Calculated properties

compound  system  theory  remark  result
the reaction SiClI3* → SiClI2* + I* on Ni/Si-terminated NiSi(010) (axes b < a < c)  -  optB88-vdW//rev-vdW-DF2  the same calculation in rev-vdW-DF2 missed its lab check; it probably has a faster way to split; no saddle, as the path falls straight to the products; a reactant or product has no intact minimum  maximum energy along the proposed reaction path, relative to the gas-phase reactant -1.48 eV
reaction Al(iPr-amd)(CH3)2* → Al(iPr-amd)(CH3)* + CH3* on Al/Cu-terminated θ-CuAl2(101)  iPr-amd: N,N'-diisopropylacetamidinate  RPBE//rev-vdW-DF2  an earlier saddle may be higher; no saddle was found on the path  maximum energy along the proposed reaction path, relative to the gas-phase reactant 1.14 eV
Si2H6* dissociation into SiH3SiH2* and H* on Si-terminated NbSi2(10-12) with 9.1 preadsorbed Cl atoms per nm²  cell cross-section 1.53 nm^2  rev-vdW-DF2  this method missed its lab check on clean surfaces' barriers; the layer has a lower arrangement that the search missed; the surface itself rearranges; counts from the reactant's rearranged layer; the top may be too high, as its layer is in a higher form than the reactant's; the search may have missed a lower arrangement of the layer; may include a further rebuilding of the surface; the barrier may be far too high, as the top wasn't joined to the reactant; getting through the layer probably has a higher barrier; no saddle, as the path falls straight to the products  maximum energy along the proposed reaction path, relative to the gas-phase reactant 0.59 eV
the reaction Co(CO)3(NO)* → Co(CO)3* + NO* on Al/Co-terminated CoAl(110) precovered with 17.6 Co per nm²  0.91 nm² cell  r2SCAN+rVV10//rev-vdW-DF2  the same calculation in rev-vdW-DF2 missed its lab check on clean surfaces' barriers; the energy of spin polarization is rev-vdW-DF2's; no saddle was found on the path; the slab's lower magnetic state isn't used  maximum energy along the proposed reaction path, relative to the gas-phase reactant -4.73 eV
Ta(CH3)3Cl2(ads) → Ta(CH3)3Cl(ads) + Cl(ads) on Si-terminated TaSi2(10-12) at an Cl precoverage of 7.9 nm⁻²  cell cross-section 1.53 nm^2  r2SCAN+rVV10//rev-vdW-DF2  the same calculation in rev-vdW-DF2 missed its lab check on clean surfaces' barriers; the layer has a lower arrangement that the search missed; the surface itself rearranges; counts from the reactant's rearranged layer; the top may be too high, as its layer is in a higher form than the reactant's; may include a further rebuilding of the surface; no saddle was found on the path  maximum energy along the proposed reaction path, relative to the gas-phase reactant 0.83 eV
*RhCl(PF3)2 → *Rh(PF3)2 + *Cl on C2H5*-precovered Rh(111), 5.1 C2H5* nm⁻²  cell cross-section 1.57 nm^2  RPBE//rev-vdW-DF2  the barrier may be too high, as the path starts above the reactants' lowest state; no saddle was found on the path  maximum energy along the proposed reaction path, relative to the gas-phase reactant 1.37 eV; shift in the gas-referenced energy maximum of the proposed path relative to the clean surface 2.98 eV
the reaction Zn(C2H5)Cl* → Zn(C2H5)* + Cl* on Ni(111)  -  r2SCAN+rVV10//rev-vdW-DF2  the same calculation in rev-vdW-DF2 missed its lab check; no saddle, as the path falls straight to the products; a reactant or product has no intact minimum  maximum energy along the proposed reaction path, relative to the gas-phase reactant -1.80 eV